With r²SCAN, we obtain for the (011) surface of W2Mo3Si3 [Ibam] a vacuum work function of 4.56 eV.
Calculations on AcHf₂N₃ [P3̄m1] with r²SCAN yield a modulus of elasticity in shear of 142 GPa and a Young modulus of 342 GPa.
Calculations on K₃Ni₂O₄ [Cmcm] with Meep, on r²SCAN+U with the gap of HSE06 yield a wire-grid ER (193 nm) of 20.2 dB and a TM transmittance of the wire grid at 193 nm of 32 %.
With r²SCAN, we obtain for Nb₅W₄ [I4/mmm] a ΔHf of -0.04 eV atom⁻¹.
Calculations on enargite-type copper thiophosphate with HSE yield a calculated electronic band gap of 2.24 eV.
Calculations on CoGe₂Zr [P4/nmm] with r²SCAN+rVV10 yield a signed spin polarisation of the current (majority +, minority −) of 0.00 %, a vF (rms) of 4.72 10⁵ m/s, a lowest Drude plasma frequency in any crystal direction of 3.14 eV, a ρ0λ of 15.8 10⁻¹⁶ Ω m², a minimum ρλ over the transport axes of 13.6 10⁻¹⁶ Ω m² and a resistivity scaling figure of merit ρ0 × λ (worst axis) of 23.5 10⁻¹⁶ Ω m².
Calculations on β-B₄Gd₂O₉ with r²SCAN yield a ΔHf of -3.07 eV atom⁻¹.
With r²SCAN+rVV10, we obtain for a (0 0 1)-oriented S₄SeZn₅ surface [I4̄m2] a surface formation energy of 0.85 J/m^2.
Calculations on Ga2V4O11 [P-1] with r²SCAN+U, with HSE06's ε∞ yield a static k value of 24.1.
With r²SCAN, we obtain for BaO₁₂W₄ [Im3̄m] a volume of 13.6 Å³ per atom.
Calculations on Cl₆TcTl₂ [Fm3̄m] with r²SCAN yield a ΔHf of -1.19 eV atom⁻¹.
Calculations on B₂Fe₅ [Cmmm] with Meep, on r²SCAN+rVV10 yield a WGP extinction ratio at 365 nm of 29.9 dB and a wire grid polarizer transmission (365 nm) of 66 %.
With r²SCAN, we obtain for a (0 1 0)-oriented Nd₂Pt₃Sn₅ surface [Cmc2₁] a surface formation energy of 0.76 J/m^2.
Calculations on the (100) surface of MnZn8 [I4/mmm] with r²SCAN yield a surface formation energy of 0.98 J/m^2.
Calculations on Al₂Mg₂Se₅ [P3̄m1] with r²SCAN yield an EPC constant λ at a p-type doping level of 0.05 holes/atom (r2SCAN) of 0.35, a logarithmic average phonon frequency ω_log at 0.05 holes per atom in r2SCAN of 12.3 meV, an anisotropic Tc at a doping of 0.05 holes per atom (r2SCAN) of 0.2 K and a r2SCAN-calculated critical temperature for superconductivity at a hole doping level of 0.05 per atom of 0.2 K.
Calculations on BCaNaO₃ [Pc] with r²SCAN yield a modulus of elasticity in shear of 38 GPa and a Young modulus of 98 GPa.
With Boltzmann equation in r²SCAN, with Zn's mass set to 24.3, we obtain for MgZnTi2O6 [R3] (temperature: 300, mass of: Zn, mass: 24.3) a coherence fraction κC/(κP + κC) at 300 K from r2SCAN BTE calculations with one element's mass modified of 7.58 %, a r2SCAN BTE 4ph share of heat-carrying phonon scattering at T = 300 K with mass substitution on one element of 8.7 %, a κ-weighted median phonon MFP at 300 K with mass substitution on one element (Boltzmann transport, r2SCAN meta-GGA) of 42.0 nm, a r2SCAN phonon thermal conductivity in the a direction at 300 K from Boltzmann transport theory with one element's mass artificially altered of 8.54 W m-1 K-1, a r2SCAN lattice thermal conductivity κ_lat in the b direction at 300 K from the Boltzmann transport equation with one element's mass altered of 8.54 W m-1 K-1 and a phonon thermal conductivity in the c direction at 300 K from the BTE with r2SCAN force constants and one element assigned a different mass of 7.55 W m-1 K-1.
Calculations on InGa7As8 [F-43m] with r²SCAN+rVV10 yield a magnetization M of 0.00 μ_B/atom.
With GGA-PBEsol, we obtain for CHf₂Sb [P6₃/mmc] a modulus of elasticity in shear of 67 GPa and a Young modulus of 176 GPa.
Calculations on tetravanadium heptoxide [P1̄] with r²SCAN+U yield a volumetric mass density of 4.69 g/cc and a ΔE vs. competing phases of -1 meV per atom.
With r²SCANh, of the electrons alone, at long wavelengths, we obtain for Sn6SiO8 [F-43m] a Δn of 0.000 and a n of 2.184.
With r²SCAN, we obtain for a (1 0 2)-oriented CaCu₂Si₂ surface [I4/mmm] a surface formation energy of 1.26 J/m^2.
With r²SCAN, we obtain for tetragonal zircon bismuth orthovanadate [I4₁/amd] a largest eigenvalue of κ_lat (r2SCAN, phonon BTE, T = 300 K) of 2.51 W m-1 K-1.
Calculations on La3ZrPd12 [Im-3m] with r²SCAN yield a volumetric mass density of 10.35 g/cc, a ΔE vs. competing phases of 6 meV per atom, an atomization energy per atom of 4.99 eV atom⁻¹ and a density of states at the Fermi level of 0.22 per eV per atom.
With r²SCAN+U, we obtain for Li₃Ni₅O₁₀ [P1] a mean free path at which the normalized cumulative κph reaches 0.5 at 300 K in r²SCAN+U BTE calculations of 26.9 nm, a four-phonon contribution to the total scattering rate of heat-carrying phonons at 300 K (BTE, r2SCAN+U) of 6.3 % and a r2SCAN+U lattice thermal conductivity at 300 K for a grain size of 50 nm, normalized to the bulk value of 61.9 %.
Calculations on strontium hexahydroxozincate [P2₁/c] with r²SCAN+rVV10 yield a B0 of 67 GPa.
Calculations on CaY2Pd3Al3 [Amm2] with r²SCAN+rVV10 yield a B0 of 92 GPa.
Calculations on TaV₃ [Fm3̄m] with r²SCAN yield a ΔHf of 0.02 eV atom⁻¹.
With r²SCAN, we obtain for La₆P₅ [C2/m] a magnetization M of 0.10 μ_B/atom.
With PBEsol+U+V, we obtain for Ba₃O₇V₂ [I4/mmm] (element: V) an average linear-response Hubbard U of 6.61 eV, an average metal–ligand intersite Hubbard V from linear response of 1.47 eV and a PBEsol+U+V d-orbital weight at the VBM of 30 %.
With r²SCAN+rVV10, we obtain for the (001) surface of RbSr2BiO5 [Immm] a surface formation energy of 1.04 J/m^2.
With r²SCAN, we obtain for a (0 1 1)-oriented Fe₂Sc₆Tl surface [Immm] a surface formation energy of 1.38 J/m^2.